Computed values

| crystal | space group | system | theory | lowest optical phonon at the zone centre (negative if imaginary) [cm⁻¹] |
|---|---|---|---|---|
| Cd₂ZnSeTe₂ | I4̄m2 | - | PBEsol | 38.29 |
| ThSiSe | I4/mmm | +4.5% shear strain between [110] and [001] | HSE06 | -244.4 |